Task: estimate the DFT-PBEsol result for Cs₄Rb₂SbP (P6̄m2).
Answer: G_VRH 4.56 GPa, isotropic Young's modulus in the Voigt–Reuss–Hill (VRH) scheme 12.07 GPa, stiffness matrix element C11 17.64 GPa, stiffness matrix element C12 10.87 GPa, stiffness matrix element C13 4.95 GPa and stiffness matrix element C33 25.42 GPa

Q: What does PET-OMat-S (machine-learned potential) give for RuCo₂IrRh₂Al₆ (Pmm2)?
A: The G_VRH is 112.8 GPa, the isotropic Young's modulus in the Voigt–Reuss–Hill (VRH) scheme is 282.7 GPa, the Poisson's ratio (Voigt–Reuss–Hill average) is 0.253, the speed of sound (longitudinal, polycrystalline) is 6.399 km/s, the S-wave velocity of the polycrystalline material is 3.680 km/s and the Debye characteristic temperature from elastic data is 518.3 K.

Task: estimate the SevenNet-0 (machine-learned potential) result for Ba₃Nb₂HfO₉ (P3̄m1).
Answer: G_VRH 73.75 GPa, isotropic Young's modulus in the Voigt–Reuss–Hill (VRH) scheme 191.2 GPa, stiffness matrix element C11 251.2 GPa, stiffness matrix element C12 105.0 GPa, stiffness matrix element C13 113.2 GPa and stiffness matrix element C33 242.5 GPa

Q: What does PET-MAD-S 1.6 (machine-learned potential) give for K₂CdSiTe₄ (I4̄2m)?
A: The G_VRH is 11.37 GPa, the isotropic Young's modulus in the Voigt–Reuss–Hill (VRH) scheme is 28.61 GPa, the stiffness matrix element C11 is 31.49 GPa, the stiffness matrix element C12 is 13.55 GPa, the stiffness matrix element C13 is 8.79 GPa and the stiffness matrix element C33 is 55.41 GPa.

Task: estimate the PET-OMat-S (machine-learned potential) result for Ni₃PdRu₄Bi₈ (P3̄m1).
Answer: G_VRH 37.63 GPa, isotropic Young's modulus in the Voigt–Reuss–Hill (VRH) scheme 100.3 GPa, stiffness matrix element C11 139.0 GPa, stiffness matrix element C12 86.23 GPa, stiffness matrix element C13 73.05 GPa and stiffness matrix element C33 160.1 GPa

Q: What does DFT-r2SCAN give for Sr2PbO2S2 (C2/m)?
A: The G_VRH is 26.35 GPa, the isotropic Young's modulus in the Voigt–Reuss–Hill (VRH) scheme is 69.00 GPa, the Poisson's ratio (Voigt–Reuss–Hill average) is 0.309, the speed of sound (longitudinal, polycrystalline) is 4.198 km/s and the S-wave velocity of the polycrystalline material is 2.207 km/s.

Task: estimate the PET-OMat-S (machine-learned potential) result for Hf3Fe2Ni (I4/mmm) (I4/mmm order with 67% unlike pairs).
Answer: G_VRH 58.28 GPa, isotropic Young's modulus in the Voigt–Reuss–Hill (VRH) scheme 155.5 GPa, highest zone-center phonon frequency of the computed cell 207.9 1/cm, energy relative to the ordered P4/mmm structure 7.247 meV atom⁻¹, Poisson's ratio (Voigt–Reuss–Hill average) 0.334 and speed of sound (longitudinal, polycrystalline) 4.325 km/s

Task: estimate the EAM (force field) result for CoAg (P2₁/m) (remark: doubtful).
Answer: G_VRH 44.84 GPa, isotropic Young's modulus in the Voigt–Reuss–Hill (VRH) scheme 121.4 GPa, Poisson's ratio (Voigt–Reuss–Hill average) 0.354, speed of sound (longitudinal, polycrystalline) 4.522 km/s, S-wave velocity of the polycrystalline material 2.152 km/s and Debye characteristic temperature from elastic data 296.9 K

Q: What does MACE-MPA-0 (machine-learned potential) give for UPt₅Al₂ (I4/mmm)?
A: The G_VRH is 40.30 GPa, the isotropic Young's modulus in the Voigt–Reuss–Hill (VRH) scheme is 113.0 GPa, the stiffness matrix element C11 is 257.0 GPa, the stiffness matrix element C12 is 152.6 GPa, the stiffness matrix element C13 is 170.7 GPa and the stiffness matrix element C33 is 237.2 GPa.

Q: What does SevenNet-l3i5 (machine-learned potential) give for TaNbPt (P4/nmm)?
A: The G_VRH is 42.36 GPa, the isotropic Young's modulus in the Voigt–Reuss–Hill (VRH) scheme is 118.3 GPa, the stiffness matrix element C11 is 228.2 GPa, the stiffness matrix element C12 is 171.5 GPa, the stiffness matrix element C13 is 166.9 GPa and the stiffness matrix element C33 is 243.0 GPa.

Task: estimate the PET-MAD-S 1.6+D3(BJ) (machine-learned potential) result for Rn (P6₃/mmc).
Answer: G_VRH 0.95 GPa, isotropic Young's modulus in the Voigt–Reuss–Hill (VRH) scheme 2.61 GPa, stiffness matrix element C11 4.40 GPa, stiffness matrix element C12 3.34 GPa, stiffness matrix element C13 2.63 GPa and stiffness matrix element C33 6.00 GPa

Task: estimate the MACE-MPA-0 (machine-learned potential) result for TaMo2O8 (C2/m).
Answer: G_VRH 22.65 GPa, isotropic Young's modulus in the Voigt–Reuss–Hill (VRH) scheme 54.79 GPa, Poisson's ratio (Voigt–Reuss–Hill average) 0.209, speed of sound (longitudinal, polycrystalline) 3.665 km/s, S-wave velocity of the polycrystalline material 2.223 km/s and Debye characteristic temperature from elastic data 287.3 K

Task: estimate the PET-OMat-S (machine-learned potential) result for ZrHfSi (I4/mmm) (on the lattice of ZrTiSi).
Answer: G_VRH 69.40 GPa, isotropic Young's modulus in the Voigt–Reuss–Hill (VRH) scheme 183.9 GPa, stiffness matrix element C11 235.1 GPa, stiffness matrix element C12 179.3 GPa, stiffness matrix element C13 106.0 GPa and stiffness matrix element C33 323.5 GPa

Q: What does MACE-MPA-0 (machine-learned potential) give for GaAl₃N₃Sb (Cm) (remark: doubtful: it relaxed to a cell whose proportions differ from the given one's by over 8%)?
A: The G_VRH is 20.17 GPa, the isotropic Young's modulus in the Voigt–Reuss–Hill (VRH) scheme is 52.48 GPa, the Poisson's ratio (Voigt–Reuss–Hill average) is 0.301, the speed of sound (longitudinal, polycrystalline) is 4.248 km/s, the S-wave velocity of the polycrystalline material is 2.266 km/s and the Debye characteristic temperature from elastic data is 295.4 K.

Q: What does PET-MAD-S 1.6 (machine-learned potential) give for Zr4InCdC2 (P-6m2)?
A: The G_VRH is 54.29 GPa, the isotropic Young's modulus in the Voigt–Reuss–Hill (VRH) scheme is 138.8 GPa, the stiffness matrix element C11 is 216.2 GPa, the stiffness matrix element C12 is 58.27 GPa, the stiffness matrix element C13 is 52.92 GPa and the stiffness matrix element C33 is 180.8 GPa.

Q: What does PET-MAD-S 1.6 (machine-learned potential) give for ZrCdMg₂ (P4/mmm)?
A: The G_VRH is 23.85 GPa, the isotropic Young's modulus in the Voigt–Reuss–Hill (VRH) scheme is 63.30 GPa, the stiffness matrix element C11 is 74.02 GPa, the stiffness matrix element C12 is 65.92 GPa, the stiffness matrix element C13 is 48.80 GPa and the stiffness matrix element C33 is 76.43 GPa.

Q: What does MACE-MPA-0 (machine-learned potential) give for TiBi₂ScO₆ (R3) (on the lattice of TiBi2FeO6)?
A: The G_VRH is 44.64 GPa, the isotropic Young's modulus in the Voigt–Reuss–Hill (VRH) scheme is 116.8 GPa, the stiffness matrix element C11 is 209.6 GPa, the stiffness matrix element C12 is 114.0 GPa, the stiffness matrix element C13 is 56.55 GPa and the stiffness matrix element C33 is 112.9 GPa.

Q: What does PET-OMAD-S (machine-learned potential) give for BeCu₂SiS₄ (Aem2)?
A: The G_VRH is 42.04 GPa, the isotropic Young's modulus in the Voigt–Reuss–Hill (VRH) scheme is 109.5 GPa, the highest zone-center phonon frequency of the computed cell is 572.4 1/cm, the energy relative to the ordered I4̄2m structure is -14.89 meV atom⁻¹, the Poisson's ratio (Voigt–Reuss–Hill average) is 0.302 and the speed of sound (longitudinal, polycrystalline) is 6.304 km/s.

Task: estimate the SevenNet-0+D3(BJ) (machine-learned potential) result for Ga₄TeS₃ (Pm) (P1 order with 39% unlike pairs).
Answer: G_VRH 12.26 GPa, isotropic Young's modulus in the Voigt–Reuss–Hill (VRH) scheme 31.92 GPa, highest zone-center phonon frequency of the computed cell 307.5 1/cm, energy relative to the ordered Cm structure 0.876 meV atom⁻¹ and Poisson's ratio (Voigt–Reuss–Hill average) 0.302

Q: What does PET-MAD-S 1.6 (machine-learned potential) give for Nb4Ir3Pt (P2/m)?
A: The G_VRH is 92.27 GPa, the isotropic Young's modulus in the Voigt–Reuss–Hill (VRH) scheme is 244.9 GPa, the Poisson's ratio (Voigt–Reuss–Hill average) is 0.327, the speed of sound (longitudinal, polycrystalline) is 4.928 km/s, the S-wave velocity of the polycrystalline material is 2.497 km/s and the Debye characteristic temperature from elastic data is 330.5 K.

Q: What does MACE-MPA-0 (machine-learned potential) give for Ca₂Ag₂MnNi₇ (Pm)?
A: The G_VRH is 50.06 GPa, the isotropic Young's modulus in the Voigt–Reuss–Hill (VRH) scheme is 128.1 GPa, the Poisson's ratio (Voigt–Reuss–Hill average) is 0.279, the speed of sound (longitudinal, polycrystalline) is 4.773 km/s, the S-wave velocity of the polycrystalline material is 2.641 km/s and the Debye characteristic temperature from elastic data is 357.7 K.

Task: estimate the SevenNet-l3i5 (machine-learned potential) result for BaGa₄O₇ (Pmn2₁).
Answer: G_VRH 25.27 GPa, isotropic Young's modulus in the Voigt–Reuss–Hill (VRH) scheme 61.19 GPa, Poisson's ratio (Voigt–Reuss–Hill average) 0.211, speed of sound (longitudinal, polycrystalline) 3.775 km/s, S-wave velocity of the polycrystalline material 2.285 km/s and Debye characteristic temperature from elastic data 304.2 K

Q: What does MACE-MPA-0 (machine-learned potential) give for ScNb₂O₆ (P1̄)?
A: The G_VRH is 72.11 GPa, the isotropic Young's modulus in the Voigt–Reuss–Hill (VRH) scheme is 189.7 GPa, the energy relative to the ordered P21/c structure is 3.506 meV atom⁻¹, the Poisson's ratio (Voigt–Reuss–Hill average) is 0.316, the speed of sound (longitudinal, polycrystalline) is 7.395 km/s and the S-wave velocity of the polycrystalline material is 3.838 km/s.

Task: estimate the MACE-MPA-0 (machine-learned potential) result for LuGeSi (Cmcm).
Answer: G_VRH 54.83 GPa, isotropic Young's modulus in the Voigt–Reuss–Hill (VRH) scheme 136.5 GPa, Poisson's ratio (Voigt–Reuss–Hill average) 0.245, speed of sound (longitudinal, polycrystalline) 4.543 km/s, S-wave velocity of the polycrystalline material 2.641 km/s and Debye characteristic temperature from elastic data 324.6 K